Simulation summary

At the DFT (r2SCAN) level, Ca2Rh2Zn3 intermetallic (C2/m, #12) shows a C44 of 48.9 GPa, a C55 of 27.0 GPa, a C66 of 26.0 GPa, a C15 of 0.1 GPa, a C25 of 7.7 GPa and a C35 of 20.9 GPa.